Computed values

Calculations on Heusler MnCo₂Si (-1% isotropic strain within the (001) plane) with PET-OMat-S (machine-learned potential) yield an E_strained − E_unstrained of 1.664 meV atom⁻¹ and an average in-plane stress (σ_xx + σ_yy)/2 (tensile > 0) of -2.286 GPa.
Calculations on MgYScHfO₆ in #146 (-2.4% isotropic strain within the (0001) plane) with PBEsol yield an E_strained − E_unstrained of 15.19 meV atom⁻¹ and an average in-plane stress (σ_xx + σ_yy)/2 (tensile > 0) of -8.577 GPa.